With r²SCAN+rVV10, we obtain for Ag(111) (Fm-3m) deposited on Li3P(10-10) (P6_3/mmc) a closest atomic contact across the interface of 2.42 Å and an interface dipole barrier of 2.28 eV.
Calculations on F-43m ZnSe(100) on Fd-3m C(100) with r²SCAN+rVV10 yield a closest atomic contact across the interface of 1.91 Å.
Calculations on LuTaO4(010) (P2/c) deposited on Si(111) (Fd-3m) with r²SCAN+rVV10 yield a closest atomic contact across the interface of 1.71 Å.
Calculations on VRh3(100) (Pm-3m) deposited on SrTiO3(100) (Pm-3m) with r²SCAN+rVV10 yield a closest atomic contact across the interface of 1.95 Å and an interface dipole barrier of 0.764 eV.
With r²SCAN+rVV10, we obtain for Co2FeAl(100) (Fm-3m) deposited on LaOCl(001) (P4/nmm) a closest atomic contact across the interface of 2.39 Å and an interface dipole barrier of 0.214 eV.
With r²SCAN+rVV10, we obtain for CrB(111) (Cmcm) deposited on AlN(10-10) (P6_3mc) a closest atomic contact across the interface of 1.64 Å and an interface dipole barrier of 1.41 eV.
With r²SCAN+rVV10, we obtain for Co2FeSi(111) (Fm-3m) deposited on CdBr2(0001) (P6_3mc) [4H polytype] a closest atomic contact across the interface of 2.53 Å and an interface dipole barrier of 0.101 eV.
With r²SCAN+rVV10, we obtain for Bi(01-12) (R-3m) deposited on BaSnO3(100) (Pm-3m) a closest atomic contact across the interface of 2.43 Å and an interface dipole barrier of -0.376 eV.
Calculations on IrO2(110) (P4_2/mnm) deposited on BeS(110) (F-43m) with r²SCAN+rVV10 yield a closest atomic contact across the interface of 1.53 Å and an interface dipole barrier of 1.10 eV.
Calculations on ScPt3(100) (Pm-3m) deposited on AlSb(100) (F-43m) with r²SCAN+rVV10 yield a closest atomic contact across the interface of 2.41 Å and an interface dipole barrier of -0.167 eV.
With r²SCAN+rVV10, we obtain for InTe(100) (Fm-3m) deposited on SnF4(001) (I4/mmm) a closest atomic contact across the interface of 2.01 Å and an interface dipole barrier of -2.95 eV.
With r²SCAN+rVV10, we obtain for Ti3Al(10-10) (P6_3/mmc) deposited on AlSb(110) (F-43m) a closest atomic contact across the interface of 2.54 Å and an interface dipole barrier of -0.0683 eV.
Calculations on In(101) (I4/mmm) deposited on BaWO4(001) (I4_1/a) with r²SCAN+rVV10 yield a closest atomic contact across the interface of 2.62 Å and an interface dipole barrier of 0.663 eV.
With r²SCAN+rVV10, we obtain for In(110) (I4/mmm) deposited on PbO(100) (Pbcm), fit 2 a closest atomic contact across the interface of 3.57 Å and an interface dipole barrier of 0.359 eV.
With r²SCAN+rVV10, we obtain for IrO2(100) (P4_2/mnm) deposited on YScO3(001) (Pnma), fit 2 a closest atomic contact across the interface of 1.98 Å and an interface dipole barrier of 2.37 eV.
Calculations on Au(110) (Fm-3m) deposited on P2O5(100) (Pnma) with r²SCAN+rVV10 yield a closest atomic contact across the interface of 2.72 Å and an interface dipole barrier of 0.249 eV.